First-principles data

At the SevenNet-l3i5 (machine-learned potential) level, YSiNO₂ in Imma shows an E_f of -2.27 eV atom⁻¹.